Calculated properties

Task: estimate the rev-vdW-DF2 result for surface decomposition of WOCl3* to WCl3* + O* on the Si termination of tetragonal-phase WSi2(112) (remark: the saddle has no imaginary mode on a rigid slab; further bonds break past the saddle).
Answer: dTS(W-O), breaking bond 2.41 Å, net charge on the adsorbate at the saddle point (Bader partitioning) -2.49 e and ZPE correction to the forward barrier -0.04 eV

Q: What does HSE06 ΔSCF on r²SCAN+rVV10 geometries give for a C atom (in C7H9O2Si; bonded to 3 H and O) of the adsorbed product of the step O-SiPh(OMe)2* + H2O → O-SiPh(OH)(OMe)* + MeOH (earlier: SiPh(OMe)3 binds at O-H and loses OMe as MeOH) on α-cristobalite SiO2(101) with 4.9 Q³ silanols/nm² (surface concentration Γ = 0.61 nm⁻²) (remark: its lab check passed, but had no case like this; the product may have lower forms)?
A: The C 1s core ionization energy (relative to the vacuum level of the surface with no adsorbate, calibrated using one experimental peak) is 292.02 eV.

Q: What does r²SCAN+rVV10 give for the reaction Hf(NEtMe)4 → HfC12H32N4(H)* (in which the surface's O-H bond parts, with what it took from the surface in brackets; Hf(NEtMe)4 = tetrakis(ethylmethylamido)hafnium) at a full inhibitor layer of (dimethylamino)trimethylsilane (bound by SiMe3(NMe2) + H* → SiC3H9* + C2H7N; 2.5 per nm²) on amorphous HfO2 with 6.7 OH per 100 Å² of surface (lateral cell area: 1.19 nm²) (remark: not checked against measurements; an unconfirmed saddle; one patch of a glass that a learned potential made)?
A: The ETS relative to the separated reactants is -0.31 eV, the reaction barrier from the adsorbed state is 0.66 eV and the shift of the transition-state energy by the inhibitor, inhibited less uninhibited surface, each at its best site is 1.31 eV.

Q: What does harmonic transition-state theory on RPBE//rev-vdW-DF2 give for decomposition of adsorbed CH2NH to adsorbed CH2 and adsorbed NH on the Mo(110) surface?
A: The base-10 logarithm of the forward reaction rate constant in s⁻¹ at 200 °C is 5.7, the base-10 logarithm of the forward reaction rate constant in s⁻¹ at 300 °C is 7.1, the base-10 logarithm of the forward reaction rate constant in s⁻¹ at 400 °C is 8.0, the log10 of the reverse reaction rate per site in s⁻¹ at unit coverages and 300 °C is -3.2 and the log10 of the reaction probability per incident gas molecule at 300 °C is 0.0.

Q: What does HSE give for calcium at the yttrium position (Ca_Y) in cubic yttrium(III) oxide (at the 8a Wyckoff position, CN = 6 (O), d_avg = 2.28 Å, Δμi = 0 for all exchanged species, referenced to the pure elements) (remark: a lower state may be missing; a hybrid suits this metal reservoir poorly; not checked against measurements)?
A: The formation energy with the Fermi level at midgap is 2.63 eV, the defect charge state q (EF at midgap) is -1 e, the defect formation energy ΔHD,q (q = +2, EF = EV) is 4.12 eV, the defect formation energy ΔHD,q (q = +1, EF = EV) is 4.31 eV, the defect formation energy ΔHD,q (q = 0, EF = EV) is 4.84 eV and the defect formation energy ΔHD,q (q = -1, EF = EV) is 5.46 eV.

Task: estimate the r²SCAN ΔSCF result for an O atom (neighbours Ga at 1.86 Å (which has 4 O), Ga at 1.90 Å (4 O), In at 2.19 Å (5 O); 2.61 Å from the defect) at interstitial H (charge -1; as H on metal; nearest metals Zn at 1.7 Å, Ga at 1.7 Å, Zn at 2.3 Å, Zn at 2.7 Å and Ga at 3.1 Å) in amorphous InGaZnO_x (In/Ga/Zn molar ratio 4/1/1) (remark: not checked against measurements; a learned potential made the glass; usually not the lowest form at this charge; without the cell's charged background, about 0.2 eV higher per unit of positive charge).
Answer: O 1s BE shift vs. mean O BE of the defect-free film 0.32 eV

Task: estimate the r²SCAN+rVV10 result for a free-standing (-111) slab of monoclinic (P21/c) ZrO2 with 5 cation layers (clean film held at +1.5% biaxial lattice strain) (remark: not checked against measurements).
Answer: mean effective coordination number CN_eff for cation plane 1 from the top surface and its counterpart from the bottom surface 5.7, mean effective coordination number CN_eff for cation plane 2 from the top surface and its counterpart from the bottom surface 6.7 and mean effective coordination number CN_eff for cation plane 3 from the top surface and its counterpart from the bottom surface 6.7

Task: estimate the r²SCAN on r²SCAN+rVV10 geometries result for the reaction Si-O + H2O → Si-OH + H-O of one molecule with one Si-O bond in Si2N2O with an amorphous structure (scission of one 1.63 Å bond chosen for its low-lying transition state, with 3 O and 1 N around the attacked silicon and 2 Si subtending 120° at the leaving oxygen) (remark: not checked against measurements; a learned potential made the glass).
Answer: energy of the pre-reaction complex relative to the gas-phase molecule and the bare glass -0.43 eV

Task: estimate the rev-vdW-DF2 result for HCO adsorbed on Ir(111) already carrying 5.8 CH adsorbates per square nanometre (simulation cell of 1.03 nm² in the surface plane) (remark: this method missed its lab check on clean surfaces).
Answer: ΔE_form with CH4, H2O and H2 gases as the energy reference 1.43 eV and adsorption energy penalty vs. the clean surface (positive = weaker binding) 0.29 eV

Task: estimate the PBE0-D3(BJ)//ωB97X-D3(BJ) result for the gas-phase protolysis MoF6 + N2H4 → Mo(NH2NH)F5 + HF (remark: the same calculation in ωB97M-V missed its lab check on transition metals' reaction enthalpies).
Answer: 298 K reaction enthalpy -35.3 kJ mol⁻¹

Q: What does HSE give for thiospinel CuIr2S4 (Fd-3m) (r2SCAN structure)?
A: The areal ballistic conductance for transport normal to the (001) plane is 0.286 ×10¹⁵ S/m², the areal ballistic conductance for transport normal to the (110) plane is 0.298 ×10¹⁵ S/m² and the areal ballistic conductance for transport normal to the (111) plane is 0.289 ×10¹⁵ S/m².

Task: estimate the r²SCAN ΔSCF on r²SCAN+rVV10 geometries result for an O atom (in CO; bonded to C) of reacted tricarbonyl(1,3-cyclohexadiene)ruthenium (split into C8H8O2Ru (on Ru) and CO (on Ru)) on bare Ru(0001) (coverage 0.99 per nm²) (remark: its lab check passed, but had no case like this; other products may be lower).
Answer: binding energy Eb of the oxygen 1s level with respect to the Fermi energy after calibration to one experimental line 530.31 eV

Task: estimate the DD-RSH-CAM result for interstitial N in wurtzite CdS (P63mc) (remark: a lower state may be missing; this method missed its lab check).
Answer: max. stable charge state q 2 e and lowest thermodynamically stable charge state -1 e

Task: estimate the rev-vdW-DF2 on r²SCAN+rVV10 geometries result for Re/1H-MoS2 monolayer with one upper-face S monovacancy (one Re atom, no substrate) (remark: the same calculation in r2SCAN+rVV10 missed its lab check; a second code binds it more weakly; a lower state that displaces an atom of the sheet isn't counted).
Answer: depth of the deepest binding site below the free-atom energy (positive if bound) 4.60 eV

Q: What does DD-RSH-CAM give for lead at the aluminum position (Pb_Al) in alpha-aluminium oxide (remark: a charge may not be stable; this method missed its lab check on levels)?
A: The ZPL (h⁺ capture at q = 0) is 5.53 eV, the E_rel (h⁺ capture at q = 0) is 1.54 eV, the average phonon energy for hole capture in charge state 0 is 79 meV, the Huang–Rhys factor (lower bound) for hole capture in the 0 charge state is 19.4, the classical hole capture barrier (q = 0) is 2.58 eV and the emission peak energy for radiative hole capture in charge state 0 is 3.98 eV.

Task: estimate the RPBE-D3//r²SCAN+rVV10 result for atomic O adsorbed on fluorinated wurtzite ZnO(10-10), with 11.9 F per nm² (coverage 0.75 per nm²) (remark: not checked against measurements; the surface is metastable, as it has a lower form; a bond of the surface opens).
Answer: E_ads (negative for stable adsorption) -1.94 eV and adsorption energy relative to ½ O2 0.96 eV